Within DFT-r2SCAN, ScZn2GaAl (space group #44) is found to have an elastic Debye temperature of 412.7 K.